Calculated properties

1. chlorine-modified reconstructed m-HfO₂(001), with O replaced by 2 Cl (5.7 per 100 Å²), recoil ejection of HfCl4 from the surface, HfCl₄ (bridging ligands included) given a 3.703 eV kick normal to and out of the surface, 1 Hf-O and 2 Cl-Hf bonds to the surface, Hf lying 1.98 Å below the top atom, 1.06 nm² lateral cell, 0 K, one MD run: r2SCAN molecular dynamics (remark: may be off, as the trajectory didn't conserve energy well) gain in potential energy (at 38.04 fs) 0.90 eV, gain in potential energy (at 83.04 fs) 1.78 eV, gain in potential energy (at 152.04 fs) 2.45 eV, gain in potential energy (at 233.04 fs) 2.54 eV, gain in potential energy (at 320.03 fs) 2.67 eV, gain in potential energy (at 407.03 fs) 2.78 eV